formula; functional; adsorption energy of the last O atoms added [eV]; ⟨E_ads(O)⟩ [eV]
O adsorbed on monolayer Rh on Ru(0001) after exposure to 1 L of O2 at 200 K; PET-MAD (a learned potential); -2.42; -2.64
O/V(110) after exposure to 1000 L of O2 at 600 K; PET-MAD (a learned potential); -3.83; -5.48
O/Ru(0001) after exposure to 1.5 L of O2 at 200 K; PET-MAD (a learned potential); -3.40; -3.38
O/Zr(0001) after exposure to 1 L of O2 at 450 K; the mean of r2SCAN and BEEF-vdW; -6.04; -6.04
oxygen on a monolayer of Ru on Pt(111), after 30 L of O2 at 400 K; r2SCAN (VASP); -2.77; -3.04
oxygen on Nb(110), after 30 L of O2 at 400 K; PET-MAD (a learned potential); -4.93; -5.54
O/Rh(111) after exposure to 300 L of O2 at 600 K; r2SCAN (VASP); -1.06; -1.78
O/Co(0001) after exposure to 3 L of O2 at 350 K; PET-MAD (a learned potential); -3.26; -3.82
O/W(110) after exposure to 1000 L of O2 at 250 K; PET-MAD (a learned potential); -4.42; -4.78